Calculated properties

non-crystalline InGaZnO4, O atom (neighbours Ga at 1.89 Å (which has 4 O), Ga at 1.91 Å (5 O), Zn at 2.02 Å (4 O); 2.48 Å from the defect) at interstitial H (charge -1; as H on metal; nearest metals Zn at 1.6 Å, Ga at 1.7 Å, Zn at 3.0 Å, Zn at 3.2 Å and Ga at 3.3 Å) by DFT (r2SCAN) (remark: such values missed their lab check; a learned potential made the glass; usually not the lowest form at this charge) -> ¹⁷O C_Q 5.52 MHz, electric-field-gradient (EFG) asymmetry η 0.12
glassy ZrSiO4, reaction Zr-O + H2O → Zr-OH + H-O of one molecule with one Zr-O bond, at one 2.02 Å bond picked for a low product, with the attacked Zr bonded to 6 O, and the leaving O to 3 Zr at angles of 92° and 159° to the bond by transition-state theory on r²SCAN+rVV10 (remark: not checked against measurements; a learned potential made the glass; other bonds change too; may be several orders of magnitude too high; the search is unsure in glasses with a metal; rough, as the saddle's unstable mode wasn't resolved; the attacked bond doesn't fully break; a higher saddle may lie on the way; no tunnelling or back reaction) -> common logarithm of the rate per bond in s⁻¹ at sorption equilibrium with 1 bar of gas at 25 °C -18.4
amorphous oxide with a metal composition of In:Ga:Zn = 1:2:1, O atom (bonded to 2 In and 1 Ga; 3.58 Å from the defect) at an O vacancy (charge 0; the missing O was bonded to 1 In and 2 Ga; nearest metals In at 1.6 Å, Ga at 1.7 Å, Ga at 2.1 Å, Ga at 3.5 Å and Ga at 3.7 Å) by DFT (r2SCAN) (remark: not checked against measurements; a learned potential made the glass; with the core hole its sign may differ) -> initial-state chemical shift of the O 1s binding energy from its mean in the defect-free film -0.58 eV, initial-state contribution to the O 1s binding energy shift, referenced to the same atom with no defect present -0.30 eV
reaction of HCl with GaCl2(H2O)–NH2 (model compound for GaN) that cleaves the Ga–N linkage in aqueous solution, 3 further explicit waters, etchant at 1 mol/L, its parts already together, a path on which the metal first binds the new group by ωB97M-V/SMD//B3LYP-D4 (remark: this method missed its lab check; the metal has fewer neighbors than in many solids, so may react far more easily than its film; the metal may hold too few waters; ωB97M-V's barriers on metals are below measured ones) -> activation free energy at 25 °C (largest rise from the reactants or any earlier minimum) 49.6 kJ mol⁻¹, log10 of the Eyring rate constant per bond (s⁻¹) at 25 °C and 1 M preassociated etchant 4.1
reaction Ru(acac)3(g) + 9 Zn(C2H5)2(g) → Ru(s) + 9 Zn(g) + 45/2 C2H4(g) + 6 CO(g) + 21/2 H2(g), acac: acetylacetonate by rev-vdW-DF2 (remark: this method missed its lab check, putting depositions too far uphill) -> ΔE_el for the reaction 28.63 eV, thermodynamic driving force as ΔG of reaction at 200 °C, each gas at 1 bar 0.78 eV, thermodynamic driving force as ΔG of reaction at 300 °C, each gas at 1 bar -4.27 eV, thermodynamic driving force as ΔG of reaction at 400 °C, each gas at 1 bar -9.28 eV
Pd_2 cluster on hydroxylated α-Al2O3(0001) with 15.3 bridging OH groups per nm², lowest form found, unreacted with the surface by HSE06+D3(BJ)//r²SCAN+rVV10 (remark: the same calculation in r2SCAN+rVV10 missed its lab check; the program warned about an electronic state) -> energy gain per atom on clustering of isolated adatoms (positive if clustering is favorable) 0.02 eV, dissociation energy for loss of one atom as an isolated adatom 0.03 eV
gaseous Rh(O2CH), name: (formato)rhodium by ωB97M-V//ωB97X-D3(BJ) (remark: not checked against measurements; a ground state's spin is unsure) -> adiabatic electron affinity 0.91 eV, VDE of the anion 1.23 eV
hexagonal Laves phase ReBe2 by r²SCAN + Boltzmann transport (remark: this method missed its lab check) -> electron mean free path in the a direction at 295 K, as the ρλ product over the electron-phonon resistivity 6.48 nm, c-axis electron mean free path at 295 K, ρλ/ρ_ph 6.33 nm, λ_e along a (current-weighted, T = 295 K) 6.90 nm, λ_e along c (current-weighted, T = 295 K) 6.94 nm
free-standing (100)-cut slab of Pbca TiO2 (brookite) containing 10 layers of metal atoms, indexed on a 9.2 × 5.4 × 5.1 Å cell, bare by r²SCAN+rVV10 (remark: not checked against measurements; these methods wrongly put other TiO2 phases below rutile) -> ΔE vs. bulk rutile (P42/mnm) 223.4 meV per cation, energy of the bulk counterpart above bulk rutile (P42/mnm) -15.8 meV per cation
hydrogenated amorphous silicon, with 10% H (modelled as H12Si108), one H2O molecule, at one cell's bottleneck, in a ring of 10 Si atoms, centred 1.96 Å from the nearest atom of the undisturbed glass, closest contact O to Si 1.94 Å by transition-state theory on r²SCAN+rVV10 (remark: not checked against measurements; a learned potential made the glass; bonds of the glass change; for the intact gas, which may also react with the glass; the gas is partly an ion, which semilocal DFT favours; a lower path may be missing; uncertain by an order of magnitude or more; a real film may be far more permeable) -> log10 P at 200 °C for that cell (dilute-gas permeability P in mol/(m·s·Pa)) -43.7, log10 P at 400 °C for that cell (dilute-gas permeability P in mol/(m·s·Pa)) -35.5
rutile TiO2 with 1 Al for Ti and 1 interstitial H in 8 formula units, lowest arrangement found, (110) film at -2% biaxial strain, space group P1 by DFT (PBEsol) (remark: not checked against measurements) -> min. optical phonon freq. at Γ (25 atoms/cell, no NAC) 85 cm-1, ω_max(Γ) (optical modes, 25-atom cell, no LO-TO splitting) 3140 cm-1
hexagonal wurtzite Al0.75Sc0.25N with a cation-site Mg fraction of 2.08% and an anion-site O fraction of 2.08%, stress-free, one quasi-random Al35Sc12MgN47O cell, single domain by DFT (LDA) (remark: not checked against measurements) -> elastic stiffness constant C11 321 GPa, elastic stiffness constant C12 154 GPa, elastic stiffness constant C13 136 GPa, elastic stiffness constant C33 223 GPa, elastic stiffness constant C44 101 GPa
gas-phase reaction Al(CH3CH(CH3)O)Cl2 → AlHCl2 + CH3C(CH3)O by PBE0-D3(BJ) (remark: the same calculation in ωB97M-V missed its lab check on main-group barriers; the saddle lies below the separated products) -> activation enthalpy at 298 K (one step) 112.1 kJ mol⁻¹, activation entropy ΔS‡ at 298 K, 1 bar, one step -5 J/(mol K)
reaction Mo(CH3NCH2)(N(CH3)2)* → Mo(N(CH3)2)* + CH3NCH2* on Mo(111) by harmonic transition-state theory on RPBE//rev-vdW-DF2 -> log10 k_fwd (s⁻¹) at 200 °C 8.2, log10 k_fwd (s⁻¹) at 300 °C 9.1, log10 k_fwd (s⁻¹) at 400 °C 9.8, log10(k_rev/s⁻¹) at 300 °C, per site at unit coverages 8.5
In3AlAs4 [P-43m], W_{Al}, an ordered alloy by r²SCAN+rVV10 -> nearest-neighbor W-As distance (charge state +1) 2.46 Å, distance of the W atom from the lattice site, charge +1 0.01 Å
bare Cu2O(111) surface, ordered monolayer of the thiol C7H8S (R-SH → RS* + H*, R = benzyl, H* on a surface anion), 3.23 molecules per nm², 1 per cell by r²SCAN+rVV10 on rev-vdW-DF2 geometries (remark: not checked against measurements; a non-stoichiometric surface may be more stable; includes a rearrangement of the surface) -> reaction energy per molecule relative to the uncoated surface and gas-phase molecules (negative = favorable) -2.32 eV
Pd adatom defect in free-standing monolayer MoS2 (2H phase) by r²SCAN+rVV10 (remark: such values missed their lab check) -> (+/0) CTL above the VBM -0.19 eV, (+/0) CTL below the CBM 1.95 eV, ε(+1/0) vs. vacuum -6.35 eV
amorphous oxide with a metal composition of In:Ga:Zn = 1:3:2, Ga atom (neighbours O at 1.83, 1.89 and 1.93 Å; H at 1.55 Å; nearest metal Ga at 3.11 Å; 1.55 Å from the defect) at an O vacancy holding one H (charge -1; as H on metal; the missing O was bonded to 3 Ga; nearest metals Ga at 1.4 Å, In at 2.1 Å, Zn at 2.4 Å, Ga at 3.3 Å and Ga at 3.4 Å) by DFT (r2SCAN) (remark: not checked against measurements; a learned potential made the glass; metals trap two of the electrons, and in HSE06 such forms are almost never as stable as charge +1; without the cell's charged background, about 0.2 eV higher per unit of positive charge; with the core hole its sign may differ) -> initial-state chemical shift of the Ga 1s binding energy from its mean in the defect-free film -0.14 eV, initial-state contribution to the Ga 1s binding energy shift, referenced to the same atom with no defect present -0.23 eV
isolated neutral Cr–Te atom pair, lowest electronic state found, relative to the separate atoms by scalar-relativistic PBE0 (remark: not checked against measurements) -> pair potential V(r) at r = 0.7 Å 631.9 eV, pair potential V(r) at r = 0.8 Å 394.8 eV, pair potential V(r) at r = 0.9 Å 257.8 eV, pair potential V(r) at r = 1 Å 170.2 eV, pair potential V(r) at r = 1.1 Å 112.0 eV, pair potential V(r) at r = 1.2 Å 73.48 eV
second transition state in the aqueous cleavage of the Si-Si bond of SiF-Si across the dimer of a nine-atom cage cut from Si(100) and capped with H (a cluster model of silicon) by HF2⁻, 3 further explicit waters, etchant at 1 mol/L, associative path; at this point: Si-Si breaks by B3LYP-D4/C-PCM -> Si(central)–Si(leaving) bond length 3.309 Å, absolute value of the imaginary frequency 33 cm-1
gas-phase ion-pair process e⁻ + InCl(NH2)2 → InCl(NH2)⁺ + NH2⁻ + e⁻ by ωB97M-V//ωB97X-D3(BJ) (remark: not checked against measurements) -> 0 K thermochemical limit for the reaction 9.75 eV
Sc-substituted m-phase HfO2 (P21/c) with a Sc cation fraction of 6.25% and a compensating O-vacancy fraction of 1.56%, clamped to the polar phase's (111) plane at 0% biaxial strain, in its own lowest orientation, one quasi-random Hf30Sc2O63 cell by r²SCAN+rVV10 (remark: not checked against measurements; the monoclinic phase is strongly distorted) -> smallest of the three pseudocubic lattice parameters 5.049 Å, intermediate-length cell edge in the pseudocubic setting 5.160 Å, largest pseudocubic lattice parameter 5.374 Å
WOF3 + CH3F abstraction channel of the gas-phase WOF4 + CH3 reaction by ωB97M-V//ωB97X-D3(BJ) -> ratio of the Eckart tunneling-corrected to the uncorrected rate constant for the highest TS at 100 °C 2.2, ratio of the Eckart tunneling-corrected to the uncorrected rate constant for the highest TS at 200 °C 1.6, ratio of the Eckart tunneling-corrected to the uncorrected rate constant for the highest TS at 300 °C 1.4, ratio of the Eckart tunneling-corrected to the uncorrected rate constant for the highest TS at 400 °C 1.3
elementary step MoO(OH)Cl2* → MoO(OH)Cl* + Cl* on β-Mo2N(001) (Mo/N termination) by rev-vdW-DF2 (remark: this method missed its lab check) -> activation energy from the adsorbed reactant 0.55 eV